Simulation summary

the (001) Ta₂WGe₆ surface (space group C222, No. 21) (20.1 Å film) was studied in DFT (PBEsol), where its calculated band gap equals 0.00 eV.
the (111) Cs₂PoI₆ surface (space group Fm3̄m, No. 225) (20.3 Å film) was studied in DFT-LDA, where its calculated band gap equals 1.64 eV.
SnBiTe₃ (space group P3̄1m, No. 162) was studied in hybrid DFT (HSE06), where its calculated band gap equals 0.41 eV.
ZrNbRu₂ (space group Fm3̄m, No. 225) was studied in vdW-DF-C09, where its calculated band gap equals 0.00 eV.
Zr₂Pd₂AlSb (space group I4̄2d, No. 122) was studied in DFT-LDA, where its calculated band gap equals 0.51 eV.
Within PBEsol+DMFT, a (001) thin film of CoNi (about 8 Å thick ({10-11} on the underlying hexagonal axes), with Ir for the outermost Co) is found to have a calculated band gap of 0.00 eV.
TaW₂S₄Te₂ (space group Cm, No. 8) was studied in r²SCAN+D3(BJ), where its calculated band gap equals 0.00 eV.
the (110) MgHfZn₂ surface (space group Fm3̄m, No. 225) (4.6 Å film) was studied in hybrid DFT (HSE06), where its calculated band gap equals 0.00 eV.
BaPtIn₃ (space group I4mm, No. 107) was studied in OFR2, where its calculated band gap equals 0.00 eV.
A (100) thin film of Zr₃Ta₂C₅ (about 14 Å thick ({211} on the underlying cubic axes)) was studied in HISS, where its calculated band gap equals 0.00 eV.
Within DFT (PBEsol), a (110) thin film of Mg₃Zn₂In (about 9 Å thick (on the ordered crystal's own axes), with Ca for the outermost Mg) is found to have a calculated band gap of 0.00 eV.
the (010) Pt₅Al surface (space group Cmmm, No. 65) (17.5 Å film) was studied in hybrid DFT (HSE06), where its calculated band gap equals 0.00 eV.
A sheet of Hf2PtS3Se3 (space group Cm) (1 layer) was studied in HISS, where its calculated band gap equals 1.98 eV.
Within r²SCAN+SOC, the (100) Rh₃Ga surface (space group Pmmn, No. 59) (8.7 Å film) is found to have a calculated band gap of 0.00 eV.
Within PBEsol+DMFT, a (110) film of Pt3Cu (about 10 Å thick ({100} on the underlying cubic axes), with Ti for the outermost Pt) is found to have a calculated band gap of 0.00 eV.
the (001) BaTeSe₂ surface (space group C2/c, No. 15) (3.6 Å film) was studied in HSE12, where its calculated band gap equals 2.26 eV.
Within HSEsol, the (110) SnCoGe surface (space group F4̄3m, No. 216) (14.5 Å film) is found to have a calculated band gap of 0.00 eV.
A (101̄0) thin film of HfZr₂C₃ (about 11 Å thick ({211} on the underlying cubic axes)) was studied in DFT (r2SCAN), where its calculated band gap equals 0.00 eV.
the (100) KSmPdO₃ surface (space group C2/m, No. 12) (6.3 Å film) was studied in PBEsol+DMFT (remark: 4f levels left out), where its calculated band gap equals 1.39 eV.
The (100) surface of YCo2Ge2 (space group P4/nmm) (8.0 Å film) was studied in DFT-LDA, where its calculated band gap equals 0.00 eV.
K2AuAgO4 (space group Amm2) was studied in hybrid DFT (HSE06), where its calculated band gap equals 2.38 eV.
Within hybrid DFT (HSE06), Ba₂MgH₆ (space group P3̄m1, No. 164) is found to have a calculated band gap of 3.89 eV.
Within hybrid DFT (HSE06), the (11-20) surface of Ge3C (space group R-3m) (7.3 Å film) is found to have a calculated band gap of 0.00 eV.
Within hybrid DFT (HSE06), the (101) YB₂C₂ surface (space group I4/mcm, No. 140) (12.7 Å film) is found to have a calculated band gap of 0.00 eV. Experimentally, bulk YB2C2 (phase not stated) has a band gap of 0 eV (a metal, no gap).
the (112̄0) K₄BeP₂ surface (space group R3̄m, No. 166) (11.0 Å film) was studied in HSEsol, where its calculated band gap equals 1.18 eV.
MgPt₂Ga (space group P6₃/mmc, No. 194) was studied in r²SCAN+SOC, where its calculated band gap equals 0.00 eV.
A (110) thin film of iron monosilicide (FeSi) (about 14 Å thick, with Ru for the outermost Fe) was studied in hybrid DFT (HSE06), where its calculated band gap equals 0.00 eV.
CsAc2F7 (space group Cmmm) was studied in hybrid DFT (HSE06), where its calculated band gap equals 7.64 eV.
Within DFT (r2SCAN), ordered Ag₂Cd₀.₅Hg₀.₅SnS₂Se₂ (space group P1, No. 1) is found to have a calculated band gap of 0.22 eV.
Within DFT-LDA, a (010) film of TiNb3Ga2 (about 13 Å thick (on the ordered crystal's own axes)) is found to have a calculated band gap of 0.00 eV.
NaCl-type tin telluride was studied in DFT (PBEsol), where its calculated band gap equals 0.00 eV. In experiments on it, the band gap is 0.18 eV (NaCl type, 300 K).
Within DFT (r2SCAN), SrAl₂Ge₂ (space group Fmmm, No. 69) (remark: doubtful: it relaxed to a cell whose proportions differ from the given one's by over 8%) is found to have a calculated band gap of 0.00 eV.